Calculated properties

Compound	Symmetry	System	Method	Remark	Result
Ni(111) surface carrying 4.8 adsorbed chlorine atoms per nm², with no termination before adsorption	-	reaction Cl(g) → Cl(surface), surface area of 0.62 nm² per cell	RPBE//r²SCAN+rVV10	r2SCAN+rVV10 missed its lab check; its electronic state is in doubt	mean reaction energy between zero coverage and this coverage -2.99 eV
the gas-phase dissociative ionization e⁻ + GeF2Cl → GeFCl + F⁺ + 2 e⁻	-	-	B2GP-PLYP-D3(BJ)//ωB97X-D3(BJ)	not checked against measurements	thermodynamic threshold energy at 0 K 20.40 eV
indium nitride	P63mc	deformation-type intrinsic stacking fault (I2) on (0001), 2% biaxial tensile strain in the plane, periodic repeat of 51 Å	DFT (r2SCAN)	not checked against measurements	calculated band gap reduction 0.090 eV; valence band maximum relative to that of the perfect crystal 0.088 eV; CBM shift relative to the perfect crystal -0.002 eV
amorphous In-Ga-Zn oxide (In:Ga:Zn = 1:3:2)	-	O atom (bonded to 3 Ga; 2.51 Å from the defect) at an O vacancy holding two H (charge 0; as two H on metals; the missing O was bonded to 2 Ga and 1 Zn; nearest metals Ga at 1.7 Å, Zn at 2.0 Å, Ga at 2.0 Å, Ga at 3.1 Å and In at 3.4 Å)	LAK on r²SCAN geometries	such values missed their lab check; a learned potential made the glass	C_Q(¹⁷O) 3.50 MHz